DFT results

clean (110) surface of molybdenum, surface Mo atom (bonded to 10 Mo, and to C and Co of the adsorbate; level with the adsorbate-free surface's top heavy atom) beside the adsorbed product of the step CCTBA → CO* + C11H10Co2O5* (CCTBA dissociates at its Co-C bond), at a coverage of 0.89/nm² / r2SCAN ΔSCF on r2SCAN+rVV10 geometries (remark: its lab check passed, but had no case like this; the product may have lower forms) / Mo 3d5/2 binding energy (referenced to the Fermi level, calibrated to one measured line) 227.79 eV / ΔBE(Mo 3d5/2) vs. the substrate peak -0.10 eV / initial-state Mo 3d5/2 chemical shift referenced to the substrate signal -0.10 eV / relaxation contribution to the Mo 3d5/2 chemical shift with respect to the substrate peak 0.00 eV
clean β-Ga2O3(010) slab, Mo atom (in ClMoO2; bonded to 2 O and Cl, and to 2 O of the surface) of reacted MoO2Cl2 (split into ClMoO2 (on Ga and O) and Cl (on Ga)), at a coverage of 0.73/nm² / r2SCAN ΔSCF on r2SCAN+rVV10 geometries (remark: its lab check passed, but had no case like this; the surface is metastable, as it has a lower form; its calibration, in a metal, may not carry over; other products may be lower; less sure, as electrons probably drifted into a level that the hole pulls down; functionals disagree widely; less sure for a transition metal in a compound) / Mo 3d5/2 BE (vs. E_vac of the adsorbate-free surface, one-point calibration to experiment) 238.34 eV
clean (100) surface of copper, Mo atom (bonded to 2 O and 2 Cl, and to Cu of the surface) of intact adsorbed MoO2Cl2, at a coverage of 0.99/nm² / r2SCAN ΔSCF on r2SCAN+rVV10 geometries (remark: its lab check passed, but had no case like this; its calibration, in a metal, may not carry over; at best metastable, as a reacted form is lower; less sure for a transition metal in a compound) / Mo 3d5/2 binding energy (referenced to the Fermi level, calibrated to one measured line) 229.68 eV